According to GGA-PBEsol, Zn$_{5}$MgS$_{4}$Te$_{2}$ (space group Cm) (lattice parameters set to CdZn$_{5}$S$_{4}$Te$_{2}$ values) (remark: without LO-TO splitting) has a top optical phonon of 335 cm⁻¹.
At the GGA-PBEsol level, ScB$_{4}$N$_{5}$ (space group I$\bar{4}$m2) shows a lowest optical phonon at the zone centre (negative if imaginary) of 41.07 cm⁻¹.
According to PBEsol on HSE06 bands + spin-orbit coupling, Al$_{2}$InScN$_{4}$ (space group Cm) has an electron mobility at 300 K (mean over directions) of 74.54 cm²/(V s).
According to HSE, Ag$_{3}$Cu$_{3}$NbTa (space group P4mm) has a volume of 15.3 Å³ per atom.